Computed values

| Formula | Method | Average QTAIM charge of Ag [e] | Average QTAIM charge of As [e] | Average QTAIM charge of S [e] |
|---|---|---|---|---|
| argyrodite-type Ag7AsS6 | r2SCAN meta-GGA | 0.40 | 1.17 | -0.66 |